Computed values

amorphous HfO2 film surface with an areal OH density of 6.7/nm², methoxo(methyl)bis(methylcyclopentadienyl)hafnium adsorbed on a full inhibitor layer of bis(dimethylamino)dimethylsilane (bound by SiMe2(NMe2)2 + H* → SiC4H12N* + C2H7N; 1.7 per nm²), cell footprint 1.19 nm² | ωB97M-V//r2SCAN+rVV10 (remark: not checked against measurements; one patch of a glass that a learned potential made) | molecular adsorption energy (negative if bound): -0.86 eV
amorphous SiO2 film surface with an areal OH density of 4.1/nm², MoO2Cl2 adsorbed on a full inhibitor layer of (dimethylamino)trimethylsilane (bound by SiMe3(NMe2) + H* → SiC3H9* + C2H7N; 2.8 per nm²), cell footprint 1.45 nm² | ωB97M-V//r2SCAN+rVV10 (remark: not checked against measurements; one patch of a glass that a learned potential made; the slab has a lower form) | molecular adsorption energy (negative if bound): -0.48 eV
amorphous Si3N4 with 4.3 NH2 and 4.3 NH per nm², methoxo(methyl)bis(methylcyclopentadienyl)hafnium adsorbed on a full inhibitor layer of acetylacetone (enol) (bound by Hacac + NH2* → C5H7O2* + NH3; 3.4 per nm²), less one molecule per cell,, 1.16 nm² cell | ωB97M-V//r2SCAN+rVV10 (remark: not checked against measurements; one patch of a glass that a learned potential made; the slab has a lower form) | molecular adsorption energy (negative if bound): -1.09 eV
amorphous Al2O3 film surface with an areal OH density of 7.2/nm², HfCl4 adsorbed on a full inhibitor layer of ethanol (bound by EtOH + OH* → C2H5O* + H2O; 5.4 per nm²), less one molecule per cell,, cell footprint 1.11 nm² | r2SCAN+rVV10 (remark: not checked against measurements; one patch of a glass that a learned potential made; the slab has a lower form) | molecular adsorption energy (negative if bound): -1.50 eV